{"formula": "Li3InV2O8", "sg": "P4_332, cubic", "case": "neutral O vacancy, O-rich", "xc": "DFT (r2SCAN)", "ΔEf [eV]": 4.88}
{"formula": "Cr5N6", "sg": "P6_3/mcm, hexagonal", "case": "neutral N vacancy, N-rich", "xc": "DFT (r2SCAN)", "ΔEf [eV]": 1.41}